compound, symmetry, system, method, remark, total magnetic moment per atom [μB per atom]
Fe5Pt3Ni2, P4/mmm, "-4.5% biaxial strain in the (100) plane, other dimensions held", PBEsol, -, 1.53
TiVP2, Imm2, -, PBEsol, doubtful: the smearing may have much effect on the result, 0.00
ScCo4Si, P-6m2, under biaxial strain of -1.2% in the (0001) plane, PBE, -, 0.68
LiSbCrO4, P4322, -, r2SCAN, -, 0.00